DFT results

formula & case & functional & remark & ⁶⁹Ga quadrupolar coupling constant C$_{Q}$ [MHz] \\
\hline
wurtzite gallium mononitride & $\mathrm{Ir_{i}}$, charge 0, spin 1/2, about Cs symmetry, nucleus: Ga with 4 N at 1.91 to 2.06 Å and 1 Ir at 2.43 Å, 2.43 Å from the atom with the most spin, mean of 2 alike & r2SCAN on HSE06 geometries & the sign means little, as η is near 1 & 26.8 \\